Computed values

- Ir4Co4Si3Ge in Pm: PET-OMat-S (machine-learned potential) bulk modulus B_0 231 GPa
- MoNiCl6 in R-3, rhombohedral: GGA-PBEsol bulk modulus B_0 38 GPa
- Co3N in P6322, hexagonal, ferromagnetic order: LAK net magnetization 1.4 μB/atom
- RuNb11 in Immm, orthorhombic: SOGGA near-Fermi-level density of states (DOS, window half-width ≈ 0.4 eV) 1.077 states/eV per atom